Compound  Symmetry  System  Method  Remark  Result
W4Mo  R-3m  +1% biaxial strain in the (0001) plane  PET-OMAD-S (machine-learned potential)  without LO-TO splitting  highest-frequency Γ mode without LO–TO splitting 231 cm⁻¹
Pb3Cl5Br  Cmc21  at 4.5 GPa  r2SCAN  -  average volume per atom 25.5 Å³/atom
ordered Si<sub>0.5</sub>Ge<sub>0.5</sub>  #45  +3.6% biaxial strain in (001), no Poisson relaxation  MACE-MPA-0 (machine-learned potential)  -  E(ε) − E(0) 24.24 meV/atom; average in-plane normal stress (+ tensile, − compressive) 5.014 GPa
C<sub>2</sub>HfSi  #156  -1.5% biaxial strain parallel to (11-20)  PBE  without LO-TO splitting  highest-frequency Γ mode without LO–TO splitting 862 cm⁻¹